{"compound": "LiCl", "space_group": "P6_3mc", "method": "EOM-CCSD", "mean energy of the F centre's absorption band by EOM-CCSD [eV]": 3.53, "photon energy of the lowest part of the F centre's band by EOM-CCSD [eV]": 3.50, "splitting of the F centre's band by EOM-CCSD [eV]": 0.08}
{"compound": "KNaCl2", "space_group": "R-3m", "method": "EOM-CCSD", "mean energy of the F centre's absorption band by EOM-CCSD [eV]": 2.94, "photon energy of the lowest part of the F centre's band by EOM-CCSD [eV]": 2.94, "splitting of the F centre's band by EOM-CCSD [eV]": 0.00}
{"compound": "Na2BrCl", "space_group": "R-3m", "method": "EOM-CCSD", "mean energy of the F centre's absorption band by EOM-CCSD [eV]": 3.06, "photon energy of the lowest part of the F centre's band by EOM-CCSD [eV]": 2.84, "splitting of the F centre's band by EOM-CCSD [eV]": 0.32}
{"compound": "Rb2K2OI2", "space_group": "I4/mmm", "method": "EOM-CCSD", "mean energy of the F centre's absorption band by EOM-CCSD [eV]": 2.12, "photon energy of the lowest part of the F centre's band by EOM-CCSD [eV]": 2.075, "splitting of the F centre's band by EOM-CCSD [eV]": 0.13}
{"compound": "SrMg3O4", "space_group": "Pm-3m", "method": "EOM-CCSD", "mean energy of the F centre's absorption band by EOM-CCSD [eV]": 4.17, "photon energy of the lowest part of the F centre's band by EOM-CCSD [eV]": 4.17, "splitting of the F centre's band by EOM-CCSD [eV]": 0.00}